rocksalt MgO, F–N defect pair (F_O–N_O), charge +1, spin 1/2, about C2 symmetry, nucleus: Mg with 4 O at 2.02 to 2.10 Å, 1 N at 2.10 Å and 1 F at 2.25 Å, 2.1 Å from the atom with the most spin, mean of 2 alike / HSE06 (remark: the isotropic part lacks core polarization) / ²⁵Mg A-tensor eigenvalue closest to zero 2.26 MHz / magnesium-25 hyperfine interaction along the principal axis of second-strongest coupling 3.38 MHz / ²⁵Mg HFC principal component Aii (largest in magnitude) 3.40 MHz